DFT results

LaZn2Al2 [I4/mmm], r2SCAN structure by r2SCAN -> ballistic-limit conductance per cross-sectional area, current crossing the (001) plane 0.357 ×10¹⁵ S/m², ballistic-limit conductance per cross-sectional area, current crossing the (100) plane 0.477 ×10¹⁵ S/m², ballistic-limit conductance per cross-sectional area, current crossing the (110) plane 0.445 ×10¹⁵ S/m², ballistic-limit conductance per cross-sectional area, current crossing the (101) plane 0.470 ×10¹⁵ S/m², ballistic-limit conductance per cross-sectional area, current crossing the (111) plane 0.442 ×10¹⁵ S/m²
amorphous 10:1:1 indium-gallium-zinc oxide, O atom (bonded to 4 In at 2.07 to 2.30 Å), defect-free, quenched sample 2 by r2SCAN (remark: such values missed their lab check; a learned potential made the glass) -> ¹⁷O quadrupolar coupling constant C_Q 1.35 MHz, quadrupolar asymmetry parameter ηQ 0.86